[rev-vdW-DF2] MoBr/β-Mo2N(001) (mixed Mo/N termination) (remark: this method missed its lab check): reaction energy of formation from solid molybdenum, gaseous HBr and gaseous H2 = -0.44 eV
[harmonic transition-state theory on rev-vdW-DF2] reaction C2* → 2 C* on Al-terminated γ-TiAl(110) (remark: this method missed its lab check on barriers; the saddle has no imaginary mode on a rigid slab; the surface itself rearranges; the barrier may be too low, as DFT didn't follow the whole path): base-10 logarithm of the forward reaction rate constant in s⁻¹ at 200 °C = 2.9, base-10 logarithm of the forward reaction rate constant in s⁻¹ at 300 °C = 4.6, base-10 logarithm of the forward reaction rate constant in s⁻¹ at 400 °C = 5.8, log10 of the reverse rate constant in s⁻¹ at 300 °C, per site at unit coverages = 1.7
[scalar-relativistic r²SCAN] isolated neutral Cl–Ni atom pair, lowest electronic state found, spin-unrestricted: net number of unpaired electrons at 0.2 Å = 1, net number of unpaired electrons at 0.25 Å = 1, net number of unpaired electrons at 0.3 Å = 3, net number of unpaired electrons at 0.35 Å = 1, net number of unpaired electrons at 0.4 Å = 1, net number of unpaired electrons at 0.45 Å = 1
[transition-state theory on optB88-vdW//r²SCAN+rVV10] clean (110) facet of Mo, reaction Mo(cht)(CO)3 → Mo(cht)(CO)2* + CO* (Mo(cht)(CO)3 = tricarbonyl(cycloheptatriene)molybdenum) at a full inhibitor layer of acetylacetone (enol) (bound by Hacac → C5H7O2* + ½ H2; 3.3 per nm²), less one molecule per cell,, 1.54 nm² cell, gas at 10 Pa (remark: not checked against measurements; a higher saddle may lie on the way; no saddle was found; the products lie above the transition state; with estimated vibrations): lg(rf / s⁻¹) per site, reverse reaction excluded, T = 250 °C = 4.1
[r2SCAN] wurtzite-type Ga0.75Sc0.25N with yttrium substituted on 16.7% of the cation sites, stress-free, one quasi-random Ga28Sc12Y8N48 cell (remark: not checked against measurements): static relative permittivity εr normal to c at constant strain = 11.53, εzz (static, z ∥ c) at constant strain = 15.51
[B3LYP-D4/C-PCM with no outer waters] aqueous [In(C3H2O4)(H2O)4]⁺, octahedral, singlet, ligand bound by 2 carboxyl O; ligand, in any protonation state: malonate: distance from the In center to the coordinated carboxyl oxygen = 2.121 Å, d_min(In–OH2) = 2.217 Å, maximum In–O distance to coordinated water = 2.238 Å
[HSE06 on r²SCAN geometries] a-InGaZnO4 obtained at a quenching rate of 270 K ps⁻¹, O atom (bonded to 1 In and 2 Ga; 3.13 Å from the defect) at an O vacancy (charge 0; the missing O was bonded to 2 In and 1 Ga; nearest metals In at 1.0 Å, In at 2.2 Å, Ga at 2.9 Å, Ga at 3.4 Å and Zn at 3.7 Å) (remark: such values missed their lab check; a learned potential made the glass; the structure isn't a minimum in HSE06): ¹⁷O QCC (C_Q) = 5.54 MHz
[rev-vdW-DF2] Al(Me-amd)(CH3)2 adsorbed on Al/Sc-terminated Al3Sc(111), Me-amd: N,N'-dimethylacetamidinate: ΔZPE_ads = 0.06 eV, net Bader charge of the adsorbate = -0.67 e, adsorption-induced work function shift Δφ for a surface area of 1.16 nm² per adsorbate = -0.83 eV, wavenumber of the stiffest harmonic adsorbate mode = 3085 cm⁻¹